1. Ba2GeO4 (space group P2_1/c), valence-band holes: HSE06 + spin-orbit coupling thermoelectric power (TEP) at 300 K with doping of 1e+18 per cubic centimetre 673 uV/K, thermoelectric power (TEP) at 300 K with doping of 1e+19 per cubic centimetre 475 uV/K, thermoelectric power (TEP) at 300 K with doping of 1e+20 per cubic centimetre 279 uV/K, thermoelectric power (TEP) at 300 K with doping of 1e+21 per cubic centimetre 105 uV/K
2. zircon-type LuVO4 (space group I4_1/amd), n-type conduction: r²SCAN + spin-orbit coupling thermoelectric power (TEP) at 300 K with doping of 1e+18 per cubic centimetre -517 uV/K, thermoelectric power (TEP) at 300 K with doping of 1e+19 per cubic centimetre -321 uV/K, thermoelectric power (TEP) at 300 K with doping of 1e+20 per cubic centimetre -142 uV/K, thermoelectric power (TEP) at 300 K with doping of 1e+21 per cubic centimetre -38 uV/K
3. YWN3 (space group R3c), n-type conduction: r²SCAN + spin-orbit coupling thermoelectric power (TEP) at 300 K with doping of 1e+18 per cubic centimetre -606 uV/K, thermoelectric power (TEP) at 300 K with doping of 1e+19 per cubic centimetre -408 uV/K, thermoelectric power (TEP) at 300 K with doping of 1e+20 per cubic centimetre -217 uV/K, thermoelectric power (TEP) at 300 K with doping of 1e+21 per cubic centimetre -54 uV/K
4. Li3(TeO3)(OH) (space group P21/m), holes: r²SCAN + spin-orbit coupling thermoelectric power (TEP) at 300 K with doping of 1e+18 per cubic centimetre 652 uV/K, thermoelectric power (TEP) at 300 K with doping of 1e+19 per cubic centimetre 454 uV/K, thermoelectric power (TEP) at 300 K with doping of 1e+20 per cubic centimetre 261 uV/K, thermoelectric power (TEP) at 300 K with doping of 1e+21 per cubic centimetre 100 uV/K
5. Cu2HgSiS4 (space group Pmn2_1), n-type conduction: HSE06 + spin-orbit coupling thermoelectric power (TEP) at 300 K with doping of 1e+18 per cubic centimetre -311 uV/K, thermoelectric power (TEP) at 300 K with doping of 1e+19 per cubic centimetre -136 uV/K, thermoelectric power (TEP) at 300 K with doping of 1e+20 per cubic centimetre -39 uV/K
6. half-Heusler ZrRhSb, valence-band holes: r²SCAN + spin-orbit coupling (remark: The undoped crystal's own electrons and holes change the coefficient by 10 μV/K or more up to 10¹⁸ per cm³ at 900 K, and the second set's often at heavier doping and lower temperature too. Those values hang on the gap, and on giving electrons and holes the same relaxation time. HSE06 gives these bands a gap of 1.49 eV) thermoelectric power (TEP) at 300 K with doping of 1e+18 per cubic centimetre 518 uV/K, thermoelectric power (TEP) at 300 K with doping of 1e+19 per cubic centimetre 323 uV/K, thermoelectric power (TEP) at 300 K with doping of 1e+20 per cubic centimetre 152 uV/K, thermoelectric power (TEP) at 300 K with doping of 1e+21 per cubic centimetre 56 uV/K
7. BiCuS2 (space group Pnma), n-type conduction: r²SCAN + spin-orbit coupling (remark: The undoped crystal's own electrons and holes change the coefficient by 10 μV/K or more up to 10¹⁸ per cm³ at 600 K and up to 10²⁰ at 900 K, and the second set's often at heavier doping and lower temperature too. Those values hang on the gap, and on giving electrons and holes the same relaxation time. r2SCAN usually makes a gap too narrow. HSE06 gives these bands a gap of 1.07 eV) thermoelectric power (TEP) at 300 K with doping of 1e+18 per cubic centimetre -542 uV/K, thermoelectric power (TEP) at 300 K with doping of 1e+19 per cubic centimetre -350 uV/K, thermoelectric power (TEP) at 300 K with doping of 1e+20 per cubic centimetre -194 uV/K, thermoelectric power (TEP) at 300 K with doping of 1e+21 per cubic centimetre -87 uV/K
8. BiPtSbO6 (space group P-31c), valence-band holes: r²SCAN + spin-orbit coupling thermoelectric power (TEP) at 300 K with doping of 1e+18 per cubic centimetre 675 uV/K, thermoelectric power (TEP) at 300 K with doping of 1e+19 per cubic centimetre 477 uV/K, thermoelectric power (TEP) at 300 K with doping of 1e+20 per cubic centimetre 282 uV/K, thermoelectric power (TEP) at 300 K with doping of 1e+21 per cubic centimetre 99 uV/K
9. AgZnPS4 (space group Pna21), electrons: HSE06 + spin-orbit coupling thermoelectric power (TEP) at 300 K with doping of 1e+18 per cubic centimetre -574 uV/K, thermoelectric power (TEP) at 300 K with doping of 1e+19 per cubic centimetre -377 uV/K, thermoelectric power (TEP) at 300 K with doping of 1e+20 per cubic centimetre -195 uV/K, thermoelectric power (TEP) at 300 K with doping of 1e+21 per cubic centimetre -67 uV/K
10. Bi2In4S9 (space group P2_1/m), valence-band holes: r²SCAN + spin-orbit coupling thermoelectric power (TEP) at 300 K with doping of 1e+18 per cubic centimetre 600 uV/K, thermoelectric power (TEP) at 300 K with doping of 1e+19 per cubic centimetre 401 uV/K, thermoelectric power (TEP) at 300 K with doping of 1e+20 per cubic centimetre 207 uV/K, thermoelectric power (TEP) at 300 K with doping of 1e+21 per cubic centimetre 49 uV/K
11. Ba2ZnF6 (space group Cmce), n-type conduction: r²SCAN + spin-orbit coupling thermoelectric power (TEP) at 300 K with doping of 1e+18 per cubic centimetre -430 uV/K, thermoelectric power (TEP) at 300 K with doping of 1e+19 per cubic centimetre -238 uV/K, thermoelectric power (TEP) at 300 K with doping of 1e+20 per cubic centimetre -83 uV/K, thermoelectric power (TEP) at 300 K with doping of 1e+21 per cubic centimetre -20 uV/K
12. NaZnP (space group P4/nmm), electrons: r²SCAN + spin-orbit coupling thermoelectric power (TEP) at 300 K with doping of 1e+18 per cubic centimetre -410 uV/K, thermoelectric power (TEP) at 300 K with doping of 1e+19 per cubic centimetre -221 uV/K, thermoelectric power (TEP) at 300 K with doping of 1e+20 per cubic centimetre -73 uV/K
13. ZnSb2 (space group P2_1/c), valence-band holes: HSE06 + spin-orbit coupling thermoelectric power (TEP) at 300 K with doping of 1e+18 per cubic centimetre 443 uV/K, thermoelectric power (TEP) at 300 K with doping of 1e+19 per cubic centimetre 248 uV/K, thermoelectric power (TEP) at 300 K with doping of 1e+20 per cubic centimetre 80 uV/K, thermoelectric power (TEP) at 300 K with doping of 1e+21 per cubic centimetre 15 uV/K
14. Ga3BN4 (space group Cm), n-type conduction: HSE06 + spin-orbit coupling thermoelectric power (TEP) at 300 K with doping of 1e+18 per cubic centimetre -337 uV/K, thermoelectric power (TEP) at 300 K with doping of 1e+19 per cubic centimetre -155 uV/K, thermoelectric power (TEP) at 300 K with doping of 1e+20 per cubic centimetre -43 uV/K
15. Zn2TaN3 (space group Cmc2_1), valence-band holes: HSE06 + spin-orbit coupling thermoelectric power (TEP) at 300 K with doping of 1e+18 per cubic centimetre 614 uV/K, thermoelectric power (TEP) at 300 K with doping of 1e+19 per cubic centimetre 416 uV/K, thermoelectric power (TEP) at 300 K with doping of 1e+20 per cubic centimetre 228 uV/K, thermoelectric power (TEP) at 300 K with doping of 1e+21 per cubic centimetre 73 uV/K
16. BaTe3 (space group P-42_1m), n-type conduction: HSE06 + spin-orbit coupling thermoelectric power (TEP) at 300 K with doping of 1e+18 per cubic centimetre -475 uV/K, thermoelectric power (TEP) at 300 K with doping of 1e+19 per cubic centimetre -279 uV/K, thermoelectric power (TEP) at 300 K with doping of 1e+20 per cubic centimetre -109 uV/K, thermoelectric power (TEP) at 300 K with doping of 1e+21 per cubic centimetre -54 uV/K
17. Na3PaF8 (space group I4/mmm), holes: r²SCAN + spin-orbit coupling thermoelectric power (TEP) at 300 K with doping of 1e+18 per cubic centimetre 717 uV/K, thermoelectric power (TEP) at 300 K with doping of 1e+19 per cubic centimetre 519 uV/K, thermoelectric power (TEP) at 300 K with doping of 1e+20 per cubic centimetre 325 uV/K, thermoelectric power (TEP) at 300 K with doping of 1e+21 per cubic centimetre 152 uV/K
18. LaMoO5 (space group P2_1/c), n-type conduction: r²SCAN + spin-orbit coupling thermoelectric power (TEP) at 300 K with doping of 1e+18 per cubic centimetre -662 uV/K, thermoelectric power (TEP) at 300 K with doping of 1e+19 per cubic centimetre -464 uV/K, thermoelectric power (TEP) at 300 K with doping of 1e+20 per cubic centimetre -266 uV/K, thermoelectric power (TEP) at 300 K with doping of 1e+21 per cubic centimetre -79 uV/K
19. Sr3Al3N5 (space group P-1), holes: r²SCAN + spin-orbit coupling thermoelectric power (TEP) at 300 K with doping of 1e+18 per cubic centimetre 680 uV/K, thermoelectric power (TEP) at 300 K with doping of 1e+19 per cubic centimetre 482 uV/K, thermoelectric power (TEP) at 300 K with doping of 1e+20 per cubic centimetre 285 uV/K, thermoelectric power (TEP) at 300 K with doping of 1e+21 per cubic centimetre 94 uV/K
20. CaYCuS3 (space group Cmcm), n-type conduction: HSE06 + spin-orbit coupling thermoelectric power (TEP) at 300 K with doping of 1e+18 per cubic centimetre -458 uV/K, thermoelectric power (TEP) at 300 K with doping of 1e+19 per cubic centimetre -264 uV/K, thermoelectric power (TEP) at 300 K with doping of 1e+20 per cubic centimetre -99 uV/K, thermoelectric power (TEP) at 300 K with doping of 1e+21 per cubic centimetre -24 uV/K
21. YAuGe (space group P63mc), holes: HSE06 + spin-orbit coupling thermoelectric power (TEP) at 300 K with doping of 1e+18 per cubic centimetre -30 uV/K, thermoelectric power (TEP) at 300 K with doping of 1e+19 per cubic centimetre -29 uV/K, thermoelectric power (TEP) at 300 K with doping of 1e+20 per cubic centimetre -8 uV/K
22. TlIn3F10 (space group Pmma), valence-band holes: HSE06 + spin-orbit coupling thermoelectric power (TEP) at 300 K with doping of 1e+18 per cubic centimetre 709 uV/K, thermoelectric power (TEP) at 300 K with doping of 1e+19 per cubic centimetre 511 uV/K, thermoelectric power (TEP) at 300 K with doping of 1e+20 per cubic centimetre 313 uV/K, thermoelectric power (TEP) at 300 K with doping of 1e+21 per cubic centimetre 121 uV/K
23. BaAlTaO5 (space group C2/c), holes: HSE06 + spin-orbit coupling thermoelectric power (TEP) at 300 K with doping of 1e+18 per cubic centimetre 700 uV/K, thermoelectric power (TEP) at 300 K with doping of 1e+19 per cubic centimetre 502 uV/K, thermoelectric power (TEP) at 300 K with doping of 1e+20 per cubic centimetre 308 uV/K, thermoelectric power (TEP) at 300 K with doping of 1e+21 per cubic centimetre 133 uV/K
24. HoPO4 (space group I41/amd), holes: hybrid DFT (HSE06) thermoelectric power (TEP) at 300 K with doping of 1e+18 per cubic centimetre 673 uV/K, thermoelectric power (TEP) at 300 K with doping of 1e+19 per cubic centimetre 476 uV/K, thermoelectric power (TEP) at 300 K with doping of 1e+20 per cubic centimetre 283 uV/K, thermoelectric power (TEP) at 300 K with doping of 1e+21 per cubic centimetre 140 uV/K
25. FeSbSe (space group P2_1/c), valence-band holes: r²SCAN + spin-orbit coupling (remark: The undoped crystal's own electrons and holes change the coefficient by 10 μV/K or more up to 10¹⁹ per cm³ at 600 K and up to 10²⁰ at 900 K, and the second set's often at heavier doping and lower temperature too. Those values, of which some even have their sign reversed, hang on the gap, and on giving electrons and holes the same relaxation time. r2SCAN usually makes a gap too narrow) thermoelectric power (TEP) at 300 K with doping of 1e+18 per cubic centimetre 664 uV/K, thermoelectric power (TEP) at 300 K with doping of 1e+19 per cubic centimetre 467 uV/K, thermoelectric power (TEP) at 300 K with doping of 1e+20 per cubic centimetre 283 uV/K, thermoelectric power (TEP) at 300 K with doping of 1e+21 per cubic centimetre 137 uV/K
26. CuAlGeTe4 (space group I-4), valence-band holes: HSE06 + spin-orbit coupling thermoelectric power (TEP) at 300 K with doping of 1e+18 per cubic centimetre 359 uV/K, thermoelectric power (TEP) at 300 K with doping of 1e+19 per cubic centimetre 193 uV/K, thermoelectric power (TEP) at 300 K with doping of 1e+20 per cubic centimetre 99 uV/K, thermoelectric power (TEP) at 300 K with doping of 1e+21 per cubic centimetre 39 uV/K
27. Mg3SeS2 (space group Cc), valence-band holes: HSE06 + spin-orbit coupling thermoelectric power (TEP) at 300 K with doping of 1e+18 per cubic centimetre 638 uV/K, thermoelectric power (TEP) at 300 K with doping of 1e+19 per cubic centimetre 441 uV/K, thermoelectric power (TEP) at 300 K with doping of 1e+20 per cubic centimetre 253 uV/K, thermoelectric power (TEP) at 300 K with doping of 1e+21 per cubic centimetre 96 uV/K
28. CaBi4O9 (space group P2/c), n-type conduction: HSE06 + spin-orbit coupling thermoelectric power (TEP) at 300 K with doping of 1e+18 per cubic centimetre -532 uV/K, thermoelectric power (TEP) at 300 K with doping of 1e+19 per cubic centimetre -334 uV/K, thermoelectric power (TEP) at 300 K with doping of 1e+20 per cubic centimetre -149 uV/K, thermoelectric power (TEP) at 300 K with doping of 1e+21 per cubic centimetre -54 uV/K
29. cubic antiperovskite Ca3SiO, n-type conduction: HSE06 + spin-orbit coupling thermoelectric power (TEP) at 300 K with doping of 1e+18 per cubic centimetre -339 uV/K, thermoelectric power (TEP) at 300 K with doping of 1e+19 per cubic centimetre -159 uV/K, thermoelectric power (TEP) at 300 K with doping of 1e+20 per cubic centimetre -52 uV/K
30. MgCdTe2 (space group P3m1), electrons: r²SCAN + spin-orbit coupling thermoelectric power (TEP) at 300 K with doping of 1e+18 per cubic centimetre -252 uV/K, thermoelectric power (TEP) at 300 K with doping of 1e+19 per cubic centimetre -93 uV/K, thermoelectric power (TEP) at 300 K with doping of 1e+20 per cubic centimetre -25 uV/K
31. Ca4AsNSe (space group I4mm), valence-band holes: r²SCAN + spin-orbit coupling thermoelectric power (TEP) at 300 K with doping of 1e+18 per cubic centimetre 456 uV/K, thermoelectric power (TEP) at 300 K with doping of 1e+19 per cubic centimetre 268 uV/K, thermoelectric power (TEP) at 300 K with doping of 1e+20 per cubic centimetre 121 uV/K, thermoelectric power (TEP) at 300 K with doping of 1e+21 per cubic centimetre 39 uV/K
32. Ag2GeS3 (space group Imm2), electrons: HSE06 + spin-orbit coupling thermoelectric power (TEP) at 300 K with doping of 1e+18 per cubic centimetre -292 uV/K, thermoelectric power (TEP) at 300 K with doping of 1e+19 per cubic centimetre -122 uV/K, thermoelectric power (TEP) at 300 K with doping of 1e+20 per cubic centimetre -46 uV/K